Simulation summary

InTaO2 in R-3m, at 15 GPa / PBEsol / volume per atom: 12.3 A^3/atom
Al2SeS in P3m1, #156, (0001) plane strained biaxially by +0.8% / GLLB-SC / computed E_g (direct): 3.529 eV
AuCu3-type Ga3Sc / PBE / c44: 34.67 GPa / VRH Poisson's ratio: 0.287 / polycrystalline longitudinal sound velocity: 4.518 km s⁻¹ / v_t (polycrystal): 2.468 km s⁻¹ / Θ_D (elastic): 315.6 K
SnSi2 in I-4m2, -1.5% biaxial strain in the (001) plane / PET-OMAD-S (machine-learned potential) / volume per atom: 24.0 A^3/atom
AsI3 in R-3, #148, under an applied pressure of 4 GPa / LDA / reciprocal of the direction-averaged inverse hole effective mass: 0.506 m_e
Sc2Ge2Te5 in P-3m1, #164, (0001) plane strained biaxially by -0.8% / rev-vdW-DF2 / a-axis length: 4.136 Å / lattice constant c: 17.16 Å / ρ: 5.705 g/cm³ / ⟨d_NN⟩: 2.909 Å / shortest Sc nearest-neighbour distance: 2.837 Å / longest Sc–neighbour distance in the first coordination sphere: 3.056 Å
Mg2PCl in R3m, #160 / PBEsol (remark: without LO-TO splitting) / highest optical phonon frequency at Γ: 395 cm⁻¹
Al2CS in R3m, #160, -0.5% [1-100] uniaxial strain / PBE / computed E_g (direct): 1.792 eV
In4GaP2Sb3 in R3m, +0.8% uniaxial strain along [0001] / PBE / a-axis length: 4.434 Å / lattice constant c: 54.89 Å / ρ: 5.097 g/cm³ / ⟨d_NN⟩: 2.659 Å / shortest Ga nearest-neighbour distance: 2.396 Å / longest Ga–neighbour distance in the first coordination sphere: 2.396 Å
barium zirconium titanium oxide Ba2ZrTiO6 in Fm-3m, #225, uniaxial strain ∥ [110]: -1.5%, transverse dimensions constant / rigid-ion Morse (force field) / elastic strain energy: 2.972 meV/atom / uniaxial stress σ (positive in tension): -4.692 GPa
tantalum niobium vanadium nitride Ta2Nb3VN6 in P3m1, #156 / PBEsol / volume per atom: 10.3 A^3/atom
CdMgTe2 in R3m / PW91 / computed E_g (direct): 1.294 eV
In4Te2SeS in P3m1, #156 / PET-MAD-S 1.6+D3(BJ) (machine-learned potential) / volume per atom: 31.4 A^3/atom
tetrataenite (NiFe) / PBEsol (remark: without LO-TO splitting) / highest optical phonon frequency at Γ: 300 cm⁻¹
CdZnS2 in P3m1, -1.2% uniaxial strain along [0001] / PBE / computed electronic band gap: 1.37 eV
TiGeO4 in P-4m2, #115, under an applied pressure of 4 GPa / PBE / computed electronic band gap: 1.97 eV